First-principles data

| Compound | System | Functional | d_min(Ni-Al) [Å] | d_min(Ni-Sc) [Å] | Additional expansion perpendicular to the boundary plane vs. the clean boundary [Å] |
|---|---|---|---|---|---|
| substitutional Ni on Sc sites at the Σ5 (310)[001] STGB in L1₂ Al3Sc | solute coverage of 0.95 nm⁻² | r2SCAN | 2.30 | 2.63 | -0.02 |